Simulation summary

| crystal | space group | functional | remark | enthalpy of formation [eV atom⁻¹] |
|---|---|---|---|---|
| trigonal AlSe3Y | #156 | mBEEF | doubtful: it includes the strain energy of another functional's geometry | -1.47 |
| monoclinic Ag3In2ScSe6 | #12 | rVV10 | doubtful: it includes the strain energy of another functional's geometry | -0.48 |